When the (110) Ba1 Cs1 H6 Ir1 surface (F-43m) (11.7 Å thick) is calculated with rSCAN, the ionization potential is 4.2 eV.